Simulation summary

With DFT (PBEsol), we obtain for intermetallic TaVFe2 (P4/mmm) an average DOS within approximately ±0.2 eV of the Fermi level of 0.977 states/eV per atom, a mean Fermi velocity ⟨vF⟩ of 2.689 10⁵ m/s, a spin polarisation near the Fermi level of -14.05 % and a largest single-site spin moment (m_max) of 0.235 Bohr magnetons.
With DFT (PBE), we obtain for Mn2ZrTiO6 (manganese zirconium titanium oxide) (R3) (+1.5% biaxial strain parallel to (0001), zero out-of-plane strain) a largest single-site spin moment (m_max) of 4.727 Bohr magnetons.
With DFT (PBEsol), we obtain for TaNbO5 (tantalum niobium oxide) (I4mm) a theoretical band gap of 1.26 eV.
With RPBE, we obtain for Na3AgS2 (sodium silver sulfide) (Ibam) (biaxially strained by +0.5% in the (001) plane) a CBM effective mass of 0.38 m_0.
Calculations on WC-type molybdenum mononitride with optB88-vdW yield a Fermi-level density of states of 0.558 states/eV per atom and a mean Fermi velocity ⟨vF⟩ of 6.198 10⁵ m/s.
Calculations on Pd2Se3Te (Pc) (biaxially strained by -1.5% in the (001) plane) with rev-vdW-DF2 yield a theoretical band gap of 0.00 eV.
With DFT (PBE), we obtain for intermetallic Fe5Co4Pt2Ni3 (P4mm) (ε_[001] = +3%, uniaxial) an a-axis lattice constant of 2.848 Å, a unit-cell parameter c of 20.89 Å, a ρ of 10.60 g/cm3, an average distance from each atom to its closest neighbor of 2.466 Å, a shortest Pt–neighbor distance in the first coordination shell of 2.652 Å and a largest Pt–ligand distance in the first coordination shell of 3.100 Å.
Calculations on W2Hf3C5 (tungsten hafnium carbide) (I-4m2) with DFT (PBEsol) (remark: doubtful: the average over energy may be far from the value at the Fermi level itself, and can even change the other way) yield an average DOS within approximately ±0.2 eV of the Fermi level of 0.357 states/eV per atom.
Calculations on indium niobate (Cmmm) (at 15 GPa) with DFT (PBE) yield a theoretical Eg (direct) of 2.302 eV.
Calculations on Cs4S3Si3 (Fmm2) with optB88-vdW (remark: doubtful: it includes the strain energy of another functional's geometry) yield a ΔHf of -0.65 eV per atom.
With r2SCAN meta-GGA, we obtain for ClH2LiO (Cmcm) (biaxially strained by +0.75% in the (100) plane) a theoretical band gap of 6.13 eV.
With DFT (PBEsol), we obtain for willemite-II silicon nitride (+1.5% strain along [111], no Poisson relaxation) a ΔE vs. the undeformed cell of 3.343 meV per atom and a uniaxial stress (+ tensile, − compressive) of 7.714 GPa.